First-principles data

PW91 run on CoCl2, neutral Cl vacancy in a sheet, 36-atom cell, Cl-rich (remark: doubtful: it includes the strain energy of another functional's geometry) finished: formation energy E_f = 2.12 eV
PET-OMAD-S (machine-learned potential) run on hexagonal Pd2Ge (space group P-62m), (10-10) surface, 11.6 Å film finished: surface energy σ = 1.48 J m⁻²
PBE run on tetragonal aluminum antimonide (AlSb) (space group I-4m2), (100) surface, 21.7 Å film finished: density of states N(E) averaged over approximately EF ± 0.2 eV = 0.349 states/eV per atom
PBE run on CeAgCuGe2 (space group I-4m2), (100) surface, 4.2 Å film finished: magnetic moment per atom = 0.17 Bohr magnetons per atom